DFT results

Ca2ScTaO6 (Fm-3m, no. 225) | DFT-PBEsol | hole mass (harmonic mean over directions) 1.251 m_e | highest zone-centre vibration of the computed cell 908.6 cm⁻¹
CdNiF4 (Cmmm, no. 65) | PBEsol+U (remark: doubtful) | hole mass (harmonic mean over directions) 1.491 m_e
Sb2S3 (P-1, no. 2), atomically thin sheet, 1 layer | r2SCAN+D3(BJ) | hole mass (harmonic mean over directions) 1.141 m_e
RaSb2O6 (P-31m) | HSEsol (remark: doubtful) | hole mass (harmonic mean over directions) 1.653 m_e
Fr3FeF6 (Fm-3m, no. 225) | DFT-PBEsol | hole mass (harmonic mean over directions) 1.629 m_e | elastic constant C11 68.44 GPa | elastic constant C12 15.45 GPa | elastic constant C44 -1.02 GPa | largest spin moment on one atom 4.040 μB
ordered GaSe0.75S0.25 (Pmc2_1, no. 26) | DFT (LDA) | hole mass (harmonic mean over directions) 0.297 m_e
In8AlGaP6Sb4 (C2) | DFT (r2SCAN) | hole mass (harmonic mean over directions) 0.092 m_e | energy of mixing from In4AlP3Sb2 and In4GaP3Sb2 in the Imm2 structure 0.321 meV/atom
Sc3Ga4AlAs8 (Pm, no. 6) | DFT-PBEsol (remark: doubtful) | hole mass (harmonic mean over directions) 0.194 m_e
InGa5TeSe3S2 (Cm, no. 8) | rev-vdW-DF2 | hole mass (harmonic mean over directions) 0.232 m_e | energy of mixing from InGa5TeSe5 and InGa5TeS5 in the Cm structure 0.843 meV/atom
Ag2GeSiS4 (Pmn2_1, no. 31) | DFT (r2SCAN) (remark: doubtful) | hole mass (harmonic mean over directions) 0.522 m_e
3R-Lu2CCl2, atomically thin sheet, 1 layer | rev-vdW-DF2 | hole mass (harmonic mean over directions) 0.728 m_e
NiO2 (P6_3mc, no. 186), atomically thin sheet, 2 layers | r2SCAN+rVV10 | hole mass (harmonic mean over directions) 2.864 m_e
BeMg2TeSeS (Cm, no. 8) | DFT-PBEsol (remark: doubtful) | hole mass (harmonic mean over directions) 0.529 m_e
Rb2O4ICl (C2/m, no. 12) | DFT-PBEsol | hole mass (harmonic mean over directions) 1.510 m_e | energy of mixing from RbO2Cl and RbO2I in the Cmcm structure 21.61 meV/atom
W3Mo2S7Se3 (Cm, no. 8), atomically thin sheet, 2 layers | r2SCAN+D3(BJ) | hole mass (harmonic mean over directions) 1.130 m_e
Cu2ZnSiSe4 (Fmm2, no. 42) | DFT-PBEsol | hole mass (harmonic mean over directions) 0.183 m_e | median energy of the optical transitions 4.000 eV